First-principles data

BLYP run on Co2CuAl3 (space group P4/mmm) (remark: doubtful: it includes the strain energy of another functional's geometry) finished: ΔE_f = -0.44 eV atom⁻¹
r2SCAN+rVV10 run on Ti2Cr2C3N (space group R-3m) finished: ΔE_f = -0.69 eV atom⁻¹
PBEsol+D3 run on CdSnO3 (space group R3c) finished: ΔE_f = -1.55 eV atom⁻¹
r2SCAN meta-GGA run on YCu2Si2 (space group I4/mmm) finished: ΔE_f = -0.64 eV atom⁻¹
r2SCAN meta-GGA run on MnNiS4 (space group Imma) (remark: not the ground state) finished: ΔE_f = -0.55 eV atom⁻¹
DFT (PBEsol) run on SrCa2N2 (space group P-3m1) finished: ΔE_f = -0.75 eV atom⁻¹
r2SCAN+rVV10 run on Mo2Ga2C (space group P6_3/mmc) finished: ΔE_f = -0.17 eV atom⁻¹
r2SCAN meta-GGA run on ScPdNiGa (space group F-43m) finished: ΔE_f = -0.70 eV atom⁻¹
DFT (PBEsol) run on BaRh2Zn (space group R-3m) finished: ΔE_f = -0.25 eV atom⁻¹
HSE06 hybrid DFT run on AgIn (space group P6/mmm) (remark: doubtful: it includes the strain energy of another functional's geometry) finished: ΔE_f = -0.02 eV atom⁻¹
DFT-LDA run on Ti2CoGa (space group P4/mmm) (remark: doubtful: it includes the strain energy of another functional's geometry) finished: ΔE_f = -0.45 eV atom⁻¹
rev-vdW-DF2 run on MoNbSe4 (space group Pmma) (remark: doubtful: it includes the strain energy of another functional's geometry) finished: ΔE_f = -0.75 eV atom⁻¹
SevenNet-l3i5+D3(BJ) (machine-learned potential) run on Ag2Hg6BiSbO12 (space group R-3) finished: ΔE_f = -0.57 eV atom⁻¹
PET-MAD-S 1.6 (machine-learned potential) run on BaZnP (space group C2/m) finished: ΔE_f = -0.88 eV atom⁻¹
DFT-LDA run on Cs2NbI6 (space group Fm-3m) finished: ΔE_f = -1.35 eV atom⁻¹
SevenNet-l3i5 (machine-learned potential) run on TaRh2Al (space group I4/mmm) finished: ΔE_f = -0.80 eV atom⁻¹
PET-OMAD-S (machine-learned potential) run on MgHgTe2 (space group Pmn21) finished: ΔE_f = -0.47 eV atom⁻¹
r2SCAN meta-GGA run on MoPdSe4 (space group P2_1/c) (remark: doubtful: a missing or small moment may come from starting with too little spin, or none) finished: ΔE_f = -0.32 eV atom⁻¹
r2SCAN meta-GGA run on Ca6SeTe2S3 (space group C2) finished: ΔE_f = -2.20 eV atom⁻¹
r2SCAN meta-GGA run on Rb3K2CuP2 (space group R-3m) finished: ΔE_f = -0.37 eV atom⁻¹
r2SCAN meta-GGA run on Ru4NiAl2Ge3 (space group Cm) finished: ΔE_f = -0.41 eV atom⁻¹
DFT-LDA run on ZrCoGe (space group P4/nmm) (remark: doubtful: it includes the strain energy of another functional's geometry) finished: ΔE_f = -0.78 eV atom⁻¹
PET-OMat-S (machine-learned potential) run on Zn3Al2Te6 (space group R3) finished: ΔE_f = -0.46 eV atom⁻¹
rVV10 run on Ta2NbSe6H3 (space group Cm) finished: ΔE_f = -0.69 eV atom⁻¹
DFT (PBEsol) run on CuTiGe (space group Pnma) finished: ΔE_f = -0.50 eV atom⁻¹
MACE-MPA-0+D3(BJ) (machine-learned potential) run on CuAsO4 (space group I4_1md) finished: ΔE_f = -0.97 eV atom⁻¹
HSE06 hybrid DFT run on Ba5Ga (space group P4/mmm) (remark: doubtful: it includes the strain energy of another functional's geometry) finished: ΔE_f = -0.10 eV atom⁻¹
r2SCAN+D3(BJ) run on Hg4TeSO8 (space group P2), ultrathin sheet, layer count 1 finished: ΔE_f = -0.72 eV atom⁻¹
r2SCAN meta-GGA run on V3Si2 (space group P4/mbm) finished: ΔE_f = -0.54 eV atom⁻¹
WC run on ordered Pt2Al0.5Ga0.5 (space group Pmc2_1) (remark: doubtful: it includes the strain energy of another functional's geometry) finished: ΔE_f = -0.61 eV atom⁻¹
DFT (PBEsol) run on Y3In3Se5S (space group Cm) finished: ΔE_f = -1.30 eV atom⁻¹
DFT (PBEsol) run on Cd4HgS3Se2 (space group Imm2) finished: ΔE_f = -0.51 eV atom⁻¹